Simulation summary

crystal; case; method; binding energy E_b of the rhodium 3d5/2 level with respect to the Fermi energy after calibration to one experimental line [eV]; XPS chemical shift of Rh 3d5/2 from the substrate component [eV]
clean Rh(111); "surface Rh atom (bonded to 9 Rh, and to O of the adsorbate; 0.1 Å above the adsorbate-free surface's top heavy atom; one of 2 alike) beside intact adsorbed HCHO, 1.01 nm⁻² coverage"; RPBE ΔSCF on r2SCAN+rVV10 geometries; 306.99; -0.23